r2SCAN meta-GGA gives an O atom (bonded to 3 In and 1 Zn; 3.69 Å from the defect) at interstitial H (charge -1; as a hydroxyl; nearest metals Ga at 2.4 Å, Zn at 2.6 Å, Ga at 2.6 Å, In at 2.7 Å and In at 2.9 Å) in amorphous InGaZnO4 generated with a cooling rate of 3 K/ps (remark: such values missed their lab check; a learned potential made the glass; metals trap two of the electrons, and in HSE06 such forms are almost never as stable as charge +1; includes a lasting rearrangement of the glass) a ¹⁷O quadrupolar coupling constant C_Q of 1.93 MHz and an electric-field-gradient (EFG) asymmetry η of 0.88.